Calculated properties

[MACE-MPA-0 (machine-learned potential)] Ga₂Al₂NAs₃ (Cm): ΔHf = -0.4 eV per atom